junction between BaxPb1−xZrO3 (x = 0.5) and SrSnO3 on BaSnO3(001)
functional: a dielectric-dependent hybrid+SOC
valence band offset ΔEv (positive if lower in SrSnO3): 1.117 eV
calculated energy gap of Ba0.5Pb0.5ZrO3: 4.289 eV
calculated energy gap of SrSnO3: 3.928 eV

tetragonal AgLaOS (001)/cubic InAs (100) interface
functional: r2SCAN+rVV10
ideal work of separation (W_sep): 1.22 J m-2
smallest cross-interface atomic separation: 2.47 angstrom
interface dipole (ID): 0.44 eV

Pm-3m BaZrO3(100) on Fm-3m TiC(100)
functional: r2SCAN+rVV10
remark: this method missed its lab check
out-of-plane ε∞ of the film: 4.51

crystalline TaC/amorphous ZrO2 interface, with 2 O/nm² at the interface
functional: DFT (r2SCAN)
remark: a learned potential made the glass; this method failed its lab check
effective gate work function φm,eff: 4.488 eV

4H-SiC/amorphous La0.9Be0.1O1.45 interface
functional: r2SCAN with hybrid band edges
remark: a learned potential made the glass
hole injection barrier: 1.889 eV

C15 YPt2 (110)/rhombohedral LaAlO3 (10-14) interface
functional: r2SCAN+rVV10
smallest cross-interface atomic separation: 2.14 angstrom
interface dipole (ID): -0.05 eV

hexagonal ScTe (10-11)/rock-salt MgO (100) contact
functional: r2SCAN+rVV10 with HSE06 band edges
remark: this method failed a lab check: a barrier's change between two metals on one substrate
Ec − EF at the interface: 1.86 eV
EF − Ev at the interface: 4.84 eV

tetragonal CsAuCl3 (001) covered by hexagonal CdSe (11-20)
functional: r2SCAN+rVV10 with HSE06 band edges
valence band offset ΔEv (positive if lower in CsAuCl3): -0.07 eV
conduction band offset ΔEc (positive if lower in CsAuCl3): 0.55 eV